DFT results

*SiHCH3 → *SiCH3 + *H on TaSi2(10-12) (Si-terminated) by harmonic transition-state theory on rev-vdW-DF2 (remark: this method missed its lab check on barriers; the surface itself rearranges) → log10 k_fwd (s⁻¹) at 200 °C 12.3, log10 k_fwd (s⁻¹) at 300 °C 12.5, log10 k_fwd (s⁻¹) at 400 °C 12.6
surface-bound cyclo[CH(SiH)CHCHCHCH] on Si-terminated TiSi2(111) in the C54 structure by rev-vdW-DF2 → nearest-neighbor distance from adsorbate Si to surface Si 2.48 Å, nearest surface Ti distance from adsorbate Si 2.51 Å, intramolecular Si–H bond length of the adsorbed species 1.51 Å, intramolecular Si–C bond length of the adsorbed species 1.99 Å, longest intra-adsorbate C-C bond length 1.48 Å
polar o-Hf0.5Zr0.5O2 with 12.5% of the cations replaced by Sb and 3.12% of the O sites left vacant as compensation, zero stress, one Hf14Zr14Sb4O62 SQS supercell, coherent switching path through the t-phase by r2SCAN+rVV10 → transition-state cell volume normalized per cation site 34.26 Å³, computed bandgap (at the transition state) 2.64 eV
gas-phase ion-pair formation e⁻ + TaF5(NHMe2) → TaF4(NHMe2)⁺ + F⁻ + e⁻ by ωB97M-V//ωB97X-D3(BJ) (remark: not checked against measurements) → thermochemical threshold at 0 K 9.21 eV
monoclinic (P21/c) HfO2 with La on 12.5% of the cation sites and compensating vacancies on 3.12% of the O sites, with the dopants clustered on neighbouring sites, Hf28La4O62 supercell, zero stress by r²SCAN (remark: not checked against measurements) → average high-frequency dielectric constant ε∞ 4.49
gas-phase dissociative electron attachment e⁻ + Si(iBu)F2 → SiF2⁻ + iBu by CCSD(T)//ωB97X-D3(BJ) (remark: not checked against measurements) → thermochemical threshold at 0 K 1.38 eV
dissociation of adsorbed Al(C2H5)Br into adsorbed Al(C2H5) and Br on the Al/Sc-terminated Al3Sc(111) surface by harmonic transition-state theory on rev-vdW-DF2 (remark: this method missed its lab check on barriers) → log10 k_fwd (s⁻¹) at 200 °C 11.4, log10 k_fwd (s⁻¹) at 300 °C 11.6, log10 k_fwd (s⁻¹) at 400 °C 11.7, log10 of the reverse rate constant in s⁻¹ at 300 °C, per site at unit coverages 11.1
RhCl2(ads) → RhCl(ads) + Cl(ads) on Rh(111) at a Si precoverage of 15.9 nm⁻², surface cell area 1.01 nm² by harmonic transition-state theory on RPBE//rev-vdW-DF2 → log10 of the reverse rate constant in s⁻¹ at 300 °C, per site at unit coverages 9.6
all-amorphous HfO2-on-SiO2 stack, O atom (bonded to 3 Hf at 2.02 to 2.11 Å; 2.0 Å from the defect's centre; 3.4 Å into the amorphous HfO2 from the interface) at an O vacancy (charge +1; spin moment 1 μB; 2.7 Å into the amorphous HfO2 from the interface) in a stack by PBEsol ΔSCF on HSE06 geometries (remark: atoms' shifts narrowly missed their lab check; one small model of the interface; the mean of any spin-split line; includes a wider rearrangement of the stack) → O 1s core-level shift with respect to the mean binding energy in the interior of a-HfO2 without the defect 0.51 eV
adsorbed hydrogen atom on a ruthenium (0001) surface already bearing 1.9 acetylacetonate groups per square nanometer, 1.59 nm² cell, acac: acetylacetonate by optB88-vdW//rev-vdW-DF2 (remark: the same calculation in rev-vdW-DF2 missed its lab check on clean surfaces) → formation energy relative to H2(g) -0.53 eV
chlorinated monoclinic HfO2(-111), with 2.3 terminal Cl and 6.9 bridging Cl per nm², etch step *HfCl3 + *O + HF(g) + H2O(g) → *HfCl3-F + *O-H + H2O(g) (HF splitting its H-F bond over HfCl3 and O, with H2O as the proton's relay), 1.31 nm² cell by RPBE//r2SCAN+rVV10 (remark: not checked against measurements; a barrierless path may exist; a higher saddle may lie on the way; a lower path may exist; includes the strain of a crowded layer; the products lie above the transition state; the saddle covers only a later part of the step) → activation energy referenced to the starting configuration of the path 1.27 eV, apparent activation barrier relative to the separated reactants 1.29 eV
zirconium disilicide (Cmcm, no. 63), 0.2 at.% Zr-rich by PBEsol + transition-state theory with r2SCAN vibrations (remark: the same calculation in r2SCAN missed its lab check on diffusion in compounds; a lower path may exist) → Ea(Df.u., ∥ c, 300 °C) for net transport of whole formula units, non-tracer 2.04 eV, log10 Dc of whole formula units (Dc in cm²/s, net transport along c, not tracer) at 100 °C -31.5, log10 Dc of whole formula units (Dc in cm²/s, net transport along c, not tracer) at 300 °C -21.8, log10 Dc of whole formula units (Dc in cm²/s, net transport along c, not tracer) at 400 °C -19.1
w-ZnO(10-10) (wurtzite) following HF adsorption on the clean surface to θ = 0.7 nm⁻², 1.34 nm² surface cell by r2SCAN+rVV10 (remark: from a provisional projection) → average F–Zn ICOHP of added F bonded to 2 Zn -1.49 eV, mean F-Zn bond order (ICOBI) for added F bonded to 2 Zn 0.18
gas-phase reaction [In(NEt2)3]2 → 2 In(NEt2)3 by ωB97M-V//PBE0-D3(BJ) (remark: not checked against measurements) → dissociation enthalpy ΔH at 298 K 190.2 kJ mol⁻¹, reaction free energy at 298 K and 1 bar 108 kJ mol⁻¹, reaction free energy at 500 K and 1 bar 56 kJ mol⁻¹, reaction free energy at 700 K and 1 bar 6 kJ mol⁻¹
amorphous SiO2 with 4.1 OH per nm², band of the O-H stretch of weakly hydrogen-bonded OH bonded to Si (the lower in wavenumber of 2 such; one mode per cell) at the reacting site before the step O-H* + O-MoCl4* → (O)2MoCl3* + HCl (earlier: MoCl5 binds at O-H and loses Cl as HCl), 1.5 nm² cell by GGA-PBEsol (remark: one small patch, and a learned potential made the glass) → average length of the stretching bonds 0.991 Å
SiN:H (Si-rich, amorphous, H content 13 at.%, model Si52N56H16), reaction Si-N + NH3 → Si-NH2 + H-N of one molecule with one Si-N bond, at one 1.83 Å bond picked for a low product, with the attacked Si bonded to 3 N and 1 Si, and the leaving N to 3 Si at angles of 114° and 125° to the bond, in the product by r2SCAN+rVV10 (remark: the glass is a bond-switching model) → Si–N distance for the scissile bond (attacked to departing atom) 3.03 Å, Si···N separation of the attacked centre and the guest molecule's N 1.71 Å, internuclear distance r from the transferred H to the N of the attacking molecule 3.38 Å, N(leaving)–H(transferred) distance 1.03 Å